First-principles data

When HfSe3(001) on a CaF2(110) substrate is calculated with r2SCAN+rVV10, the work of separation per unit area is 0.324 J/m2, the closest atomic contact across the interface is 3.15 angstrom and the interfacial dipole energy is -0.0299 eV. When Ni3P(110) on a TiN(100) substrate is calculated with r2SCAN+rVV10, the work of separation per unit area is 2.46 J/m2, the closest atomic contact across the interface is 1.96 angstrom and the contact potential is 2.05 eV. We ran r2SCAN+rVV10 on SiTe (R3m) and found that its K0 is 42 GPa. When a TaN(11-20) [P-62m]/SrTiO3(100) Schottky contact is calculated with r2SCAN+rVV10 with HSE06 band edges (remark: this method failed a lab check: a barrier's change between two metals on one substrate), the n-SBH is 0.308 eV and the p-SBH is 3.03 eV.